Simulation summary

wurtzite indium mononitride (space group P6_3mc, #186), O replacing N (O_N), 1 in 18 | r2SCAN | unit-cell parameter a 3.557 Å | cell length c 5.746 Å | average distance from the dopant site to its 4 nearest neighbors 2.236 Å | relative change in volume per atom 0.628 %